Simulation summary

Calculations on the elementary step Rh(CH<sub>2</sub>CHCH<sub>2</sub>)<sub>3</sub>* → Rh(CH<sub>2</sub>CHCH<sub>2</sub>)<sub>2</sub>(CH<sub>2</sub>CHCH)* + H* on O-covered Rh(211) with 7.9 preadsorbed O atoms per nm² (surface cell area 1.78 nm²) with harmonic transition-state theory on rev-vdW-DF2 (remark: this method missed its lab check on clean surfaces' barriers; may be too fast, as any rise to the separated fragments isn't counted) yield a log10 of the forward rate constant in s⁻¹ (200 °C) of 10.3, a log10 of the forward rate constant in s⁻¹ (300 °C) of 10.8, a log10 of the forward rate constant in s⁻¹ (400 °C) of 11.1 and a log10 of the reaction probability per collision from the gas (300 °C, if the layer doesn't block it) of 0.0.
With harmonic transition-state theory on RPBE//rev-vdW-DF2, we obtain for SiCl<sub>2</sub>N(C(CH<sub>3</sub>)(NCH<sub>3</sub>))(CH<sub>3</sub>)* → Me-amd* + SiCl<sub>2</sub>* on the Co/Si-terminated CoSi<sub>2</sub>(110) surface (Me-amd: N,N'-dimethylacetamidinate) a log10 of the forward rate constant in s⁻¹ (200 °C) of 13.0, a log10 of the forward rate constant in s⁻¹ (300 °C) of 13.1, a log10 of the forward rate constant in s⁻¹ (400 °C) of 13.1 and a log10 of the backward rate constant in s⁻¹ (300 °C, per site at unit coverages) of 5.8.